Simulation summary

According to r2SCAN on HSE06 geometries, a Rh-for-Ti substitution (RhTi) in rutile (titanium(IV) oxide) (charge +1, spin 1, about Cs symmetry, nucleus: O with 3 Ti at 1.93 to 1.97 Å, 4.02 Å from the atom with the most spin, mean of 4 alike) (remark: in a test radical the isotropic part was over 25% off the all-electron value) has a ¹⁷O Fermi contact term of -0.99 MHz and an axial component of the ¹⁷O hyperfine tensor, (A∥ − A_iso)/2 of -0.93 MHz.
According to r2SCAN ΔSCF on r2SCAN+rVV10 geometries, a Si atom (in a molecule with no bond to the surface; bonded to 3 O and C) of intact adsorbed Si(nPr)(OMe)3 on α-cristobalite SiO₂(101) with 4.9 Q³ silanols/nm² (at a coverage of 0.61/nm²) (remark: its lab check passed, but had no case like this) has a Si 2p3/2 BE (vs. E_vac of the adsorbate-free surface, one-point calibration to experiment) of 108.09 eV, a Si 2p3/2 CLS relative to the substrate component of -0.55 eV, an initial-state contribution to the substrate-referenced silicon 2p3/2 binding-energy shift of -0.38 eV and a core-hole screening contribution to the Si 2p3/2 BE shift relative to the substrate signal of -0.17 eV.
At the r2SCAN-D4//ωB97X-D3(BJ) level, the gas-phase protolysis Ta(CH3)3(NH2)Cl + NH3 → Ta(CH3)3(NH2)2 + HCl (remark: the same calculation in ωB97M-V missed its lab check on activation energies; the saddle lies below the separated products; a lower saddle may exist) shows an enthalpy barrier at 298 K with respect to the free reactants on the singlet potential energy surface of 50.0 kJ mol⁻¹.
At the HSE06 ΔSCF on r2SCAN+rVV10 geometries level, a C atom (in C12H29N3Ta; bonded to 3 H and C; one of 7 alike) of the adsorbed product of the step O-H* + Ta(NtBu)(NEt2)3 → O-Ta(NtBu)(NEt2)2* + HNEt2 on hydroxylated monoclinic HfO₂(1̄11) surface (2.3 terminal OH/nm², 2.3 bridging OH/nm²) (at a coverage of 0.76/nm²) (remark: not checked against measurements; the product may have lower forms) shows a core-level C 1s binding-energy shift (relative to C bonded to 3 H and C in gaseous Ta(NtBu)(NEt2)3, C-C 1.53 Å) of 0.23 eV.